Formula	Case	Functional	Remark	Result
gaseous Zr(NH2)2(NMe2)2	name: diamidobis(dimethylamido)zirconium	PBE0-D3(BJ)//ωB97X-D3(BJ)	not checked against measurements	IE_v 7.45 eV; adiabatic IP 6.74 eV
(Zn, Mo) co-doped monoclinic ZrO2 (P21/c) with 3.12% Zn and 3.12% Mo on the cation sites	0 GPa, Zr30ZnMoO64 quasirandom supercell, single configuration	HSE06	not checked against measurements	average ion-clamped dielectric constant ε∞ 4.58